DFT results

- InGa$_2$BN$_4$ in Cm, monoclinic: MACE-MPA-0 (machine-learned potential) V/N 11.0 Å³ per atom
- Lu2GaAlO6 in C2/m: HSE06@PBE calculated energy gap 5.49 eV
- Ag$_3$SbSe$_3$ in R3c, rhombohedral: PET-OMat-S+D3(BJ) (machine-learned potential) elastic constant C$_{44}$ 11.33 GPa
- hexagonal diamond Si in P6$_3$/mmc, hexagonal, +3% (0001) biaxial strain: PBEsol (remark: doubtful: the gap is so narrow that the bands may be inverted) average electron effective mass 0.28 m₀ [expt.: unstrained Si (phase not stated): electron mass 0.19 m_e (smallest effective mass)]
- rock-salt TaC in Fm$\bar{3}$m, cubic: r2SCAN (remark: doubtful: it includes the strain energy of another functional's geometry) formation energy from the elements -0.73 eV per atom [expt.: formation enthalpy -35 kcal/mol (298 K)]
- Ba2ZrNbO6 in P4/mmm: r2SCAN V/N 14.3 Å³ per atom
- In$_2$PAs in I$\bar{4}$2d, tetragonal, +1% [001] uniaxial strain: r2SCAN+D4 strain energy 0.468 meV/atom, longitudinal stress in uniaxial tension (+) or compression (−) 0.566 GPa
- Rb$_2$Te in Fm$\bar{3}$m, cubic: LDA calculated energy gap 1.82 eV [expt.: Rb2Te (phase not stated): band gap 3.3 eV]
- Zn$_4$HfSnO$_8$ in P2/m, monoclinic: MACE-MPA-0 (machine-learned potential) bulk modulus B 152 GPa
- In$_4$PAs$_3$ in Pmm2, orthorhombic, -1.2% (001) biaxial strain: PBEsol length of lattice vector a 4.219 Å, b lattice parameter 8.451 Å, c-axis lattice parameter 6.108 Å, density 5.451 g/cc, average distance from each atom to its closest neighbor 2.586 Å, shortest As–X distance (X in the first shell) 2.618 Å
- Ge$_3$N$_2$P$_2$ in Pm, monoclinic: SevenNet-0 (machine-learned potential) softest optical mode frequency at q = 0 (negative if unstable) 34.32 cm-1
- GeSi$_{13}$ in R3m, rhombohedral: optB88-vdW average electron effective mass 0.27 m₀